Crystal, Symmetry, Method, Remark, ΔE_mix vs. Fm-3m ThAs and Fm-3m ScAs [meV/atom]
Th3ScAs4, Pm-3m, LDA (VWN), doubtful: it includes the strain energy of another functional's geometry, 81.09